DFT results

| formula | symmetry | case | functional | result |
|---|---|---|---|---|
| Ru3Ga2Al | Cmmm | (100) surface, 8.4 Å film | PBEsol | surface energy 2.19 J/m2 |
| Sr2CuO2ClBr | I4mm | (100) surface, 5.9 Å film | r²SCAN | density of states within about 0.2 eV of the Fermi level 0.326 states/eV per atom |
| Hf3WPd4Si4 | Pm | - | SevenNet-0 (machine-learned potential) | formation energy -0.82 eV/atom |
| TlSn2Br5 | Fmmm | - | DD-PBE0 | calculated widest gap near the Fermi level 3.472 eV; calculated gap between filled and empty levels 3.472 eV |